Simulation summary

Within BLYP, Pd3InSn2 (space group P63/mmc) (remark: doubtful: it includes the strain energy of another functional's geometry) is found to have a formation energy of -0.2 eV per atom. orthorhombic ordered In0.75Ga0.25P (space group Amm2, no. 38) (ε_biax = +2.25% in the (001) plane) was studied in PET-OMat-S (machine-learned potential), where its volume equals 26 Å³ per atom. Within PBEsol, rhombohedral In7PAs6 (space group R3m, no. 160) is found to have a theoretical band gap of 0.0 eV. tetragonal ErIrSi3 (space group I4mm, no. 107) (-0.8% strain applied along the [001] axis) was studied in PBEsol, where its mean transverse strain equals 0.291 %. monoclinic Ba3Sr2CdO6 (space group C2, no. 5) was studied in r2SCAN, where its electron effective mass equals 0.40 electron masses. Within r2SCAN+D3(BJ), rhombohedral In2AlGaSe6 (space group R3m, no. 160) (-1.5% strain applied along the [11-20] axis) is found to have an electron effective mass of 0.16 electron masses. Within MACE-MPA-0 (machine-learned potential), HfZrCr4 (space group P-3m1) is found to have a shear modulus (Hill average) of 44.53 GPa, a Young's modulus (Hill average) of 123.8 GPa, an elastic constant C11 of 262.7 GPa, an elastic constant C12 of 154.2 GPa, an elastic constant C13 of 152.7 GPa and an elastic constant C33 of 241.7 GPa. monoclinic tungstic oxide (space group P21/c, no. 14) (sheared by +4.5% between the [010] and [001] axes) was studied in r2SCAN, where its theoretical band gap equals 2.1 eV. When unstrained WO3 (P21/c) is measured, the band gap is 2.7 eV (indirect).